With Boltzmann equation in PET-MAD, on a structure that the potential relaxed and DFT didn't, we obtain for NaInSn2 (P212121) (temperature: 300) a mean lattice thermal conductivity at 300 K by the Boltzmann equation in a learned potential of 0.74 W/(m K), a lattice thermal conductivity in its best direction at 300 K by the Boltzmann equation in a learned potential of 0.89 W/(m K), a lattice thermal conductivity in its worst direction at 300 K by the Boltzmann equation in a learned potential of 0.64 W/(m K), a ratio of the best direction's lattice thermal conductivity to the worst's at 300 K by the Boltzmann equation in a learned potential of 1.39, a mean lattice thermal conductivity with one isotope of each element at 300 K by the Boltzmann equation in a learned potential of 0.74 W/(m K) and a mean width of the phonons, as a share of their frequency, at 300 K by the Boltzmann equation in a learned potential of 4.47 %.